First-principles data

ordered Ga2SiSe0.5S0.5 in I-4 by GLLB-SC (remark: doubtful) → harmonic mean of the directional hole effective masses 0.256 m_e
RaSnF6 in R-3, (11-20) surface, 7.6 Å film by HISS+SOC (remark: doubtful: it includes the strain energy of another functional's geometry) → surface energy per unit area 0.20 J/m^2
SrMg2Sn2(100) slab in P4/nmm, 9.5 Å film by PBEsol → surface energy per unit area 0.65 J/m^2
ordered Mg0.75Zn0.25Au(110) slab in P4/mmm, 4.6 Å film by PBEsol → density of states within about 0.2 eV of the Fermi energy 0.389 states/eV per atom
InMnGaF6(11-20) slab in P312, 5.4 Å film by HISS → maximum spin magnetic moment on a single atom 4.366 Bohr magnetons
RhPtNiAl3 in P4mm, Fe_Al (next to 5 Al, 4 Ni and 4 Pt), 1 in 12 by HSE06 → density of states within about 0.4 eV of the Fermi energy 0.295 states/eV per atom, degree of spin polarisation around EF -14.09 %, total spin magnetic moment of the cell 3.857 Bohr magnetons, maximum spin magnetic moment on a single atom 3.483 Bohr magnetons
L10 VIr in P4/mmm by HISS+SOC → density of states within about 0.2 eV of the Fermi energy 0.745 states/eV per atom, mean carrier speed at the Fermi energy 5.660 10⁵ m/s
Sn3Ge5Si4 in Cm, In_Sn (next to 3 Ge and 1 Sn), 1 in 9 by r2SCAN (remark: doubtful) → substitutional energy 0.23 eV
La8Ru3Pt2 in P-1, neutral Pt-on-La antisite (site 2 of 4), 26-atom cell, from the pure elements by PBEsol → E_f 0.72 eV
WCr(001) slab in Imma, 17.0 Å film by BLYP (remark: doubtful: it includes the strain energy of another functional's geometry) → surface energy per unit area 2.46 J/m^2
KLuW2O8 in C2/c, neutral O vacancy (site 4 of 4), 24-atom cell, from the pure elements by r2SCAN+D3(BJ)-ATM → E_f 5.96 eV
MnFe2Ge in I4/mmm by PBEsol → mass density 8.982 g/cm³, mean distance to the closest neighbouring atom 2.431 angstrom, mean interatomic distance between germanium and its 8 nearest neighbouring atoms 2.431 angstrom
CdAlSbSe(11-20) slab in R3m, 15.2 Å film by mBEEF (remark: doubtful: it includes the strain energy of another functional's geometry) → surface energy per unit area 0.45 J/m^2
Ag2SiTe3(010) slab in P21/c, 10.9 Å film by HSE06 → electron affinity (EA) 3.97 eV
HfPt3S2Se6 in Cm, neutral V_Se (site 4 of 6), 24-atom cell by PBE0 (remark: doubtful: the run may have ended in a false, metastable or unconverged electronic or spin state) → computed energy of the lowest unoccupied state relative to the highest occupied state 0.000 eV
ordered ZnS0.4Se0.2Te0.4(010) slab in Cm, 8.1 Å film by HSE06 → mean distance to the closest neighbouring atom 2.377 angstrom, film thickness t from the outermost nuclear positions 6.919 angstrom, shortest interatomic contact 2.271 angstrom
TaV2SnS8 in P2/m by HSE06+D3(BJ) → maximum spin magnetic moment on a single atom 1.806 Bohr magnetons
YCuIn5 in P4/mmm, neutral Cu_In (12-fold site), 28-atom cell by PBEsol → density of states within about 0.4 eV of the Fermi energy 0.442 states/eV per atom
ordered In0.6Ga0.4As0.8Sb0.2(11-20) slab in R3m, 8.5 Å film by HISS → computed band gap 1.76 eV
Nb5S2(110) slab in I4/mmm, 9.5 Å film by BLYP → density of states within about 0.2 eV of the Fermi energy 0.774 states/eV per atom
RuCo2Ni2Al5(11-20) slab in Cm, 8.1 Å film by PBEsol → density of states within about 0.2 eV of the Fermi energy 0.552 states/eV per atom, maximum spin magnetic moment on a single atom 0.000 Bohr magnetons
La6Co2Pd in P-31m, (11-20) surface, 7.0 Å film by HSE12s → density of states within about 0.2 eV of the Fermi energy 0.884 states/eV per atom
MgPb5S2Se4 in P-1, neutral Pb vacancy (next to 6 Se), 36-atom cell, from the pure elements by HSE06 (remark: doubtful: it includes the strain energy of another functional's geometry) → E_f 2.32 eV
V6IrAu in Pm-3, neutral B interstitial, 32-atom cell, from the pure elements by PET-OMAD-S (machine-learned potential) → E_f 1.69 eV
Cs2CdPbO4 in P2/m by r2SCAN → volume 18.2 Å3/atom
ScCuSe2 in P2/m by HSE06 → computed largest Eg near the Fermi energy 1.066 eV, computed energy of the lowest unoccupied state relative to the highest occupied state 1.066 eV
HfSnS4 in C2/m, Sb substituting for Sn, 1 in 6 by PET-OMat-S+D3(BJ) (machine-learned potential) → substitutional energy 0.67 eV
NbRh7 in Fm-3m, neutral V_Nb, 32-atom cell, Nb-rich by HSE06 (remark: doubtful: it includes the strain energy of another functional's geometry) → E_f 3.22 eV
Co2Pd2Ni(11-20) slab in R3m, 3.9 Å film by PBEsol → mean distance to the closest neighbouring atom 2.381 angstrom, film thickness t from the outermost nuclear positions 2.733 angstrom, shortest interatomic contact 2.176 angstrom
BaSr2Pd(001) slab in Cmcm, 15.5 Å film by HSE12s → computed band gap 0.00 eV
YLuSb2O8 in C2 by mBJ → conduction-band effective mass 0.51 m_e
columbite titanium dioxide, P_Ti, 1 in 16 by r2SCAN → lattice parameter a 4.516 angstrom, cell length b 5.471 angstrom, c-axis lattice parameter 4.871 angstrom, average distance from the impurity site to the 6 nearest atoms 1.746 angstrom, relative change in volume per atom -1.889 %